Formula	System	Functional	Remark	Initial-state Zn 1s binding-energy shift (relative to its element's mean in the defect-free film) [eV]	Initial-state Zn 1s binding-energy shift (relative to the same atom without the defect) [eV]
amorphous In-Zn-O with In:Zn = 1:3	Zn atom (bonded to 4 O; 2.78 Å from the defect) at an O vacancy holding two H (charge +2; as one H on metal and a hydroxyl; the missing O was bonded to 3 In and 1 Zn; nearest metals Zn at 2.1 Å, In at 2.1 Å, In at 2.2 Å, In at 2.7 Å and Zn at 2.8 Å)	r2SCAN meta-GGA	not checked against measurements; a learned potential made the glass; without the cell's charged background, about 0.2 eV higher per unit of positive charge; with the core hole its sign may differ	0.28	0.32
amorphous InGaZnO_x (In/Ga/Zn molar ratio 1/1/4)	Zn atom (bonded to 4 O; 2.85 Å from the defect) at an O vacancy holding one H (charge +1; as H on metal; the missing O was bonded to 1 Ga and 2 Zn; nearest metals Ga at 1.7 Å, Zn at 1.9 Å, Zn at 2.9 Å, Ga at 3.4 Å and Zn at 3.4 Å)	r2SCAN meta-GGA	not checked against measurements; a learned potential made the glass; without the cell's charged background, about 0.2 eV higher per unit of positive charge; with the core hole its sign may differ	0.63	0.72
amorphous InGaZnO_x (In/Ga/Zn molar ratio 2/1/1)	Zn atom (bonded to 4 O; 2.15 Å from the defect) at an O vacancy holding one H (charge -1; as H on metal; the missing O was bonded to 1 Ga and 2 Zn; nearest metals Zn at 1.6 Å, Ga at 1.6 Å, Zn at 2.2 Å, Zn at 2.6 Å and In at 3.3 Å)	r2SCAN meta-GGA	not checked against measurements; a learned potential made the glass; the structure isn't a minimum in HSE06; it may ionize in a larger cell; metals trap two of the electrons, and in HSE06 such forms are almost never as stable as charge +1; without the cell's charged background, about 0.2 eV higher per unit of positive charge; with the core hole its sign may differ	-0.01	-0.01
a-InGaZnO$_4$ cooled at a rate of 270 × 10¹² K/s	Zn atom (bonded to 4 O; 3.94 Å from the defect) at an O vacancy (charge 0; the missing O was bonded to 2 In and 1 Zn; nearest metals Zn at 1.7 Å, In at 1.9 Å, In at 2.4 Å, Zn at 2.9 Å and Zn at 3.1 Å)	r2SCAN meta-GGA	not checked against measurements; a learned potential made the glass; with the core hole its sign may differ	0.43	0.40